Calculated properties

RuCoRh (space group P3m1)
functional: LAK
remark: doubtful: it includes the strain energy of another functional's geometry
energy of mixing from RuCo2 and RuRh2 in the P-3m1 structure: 57.64 meV/atom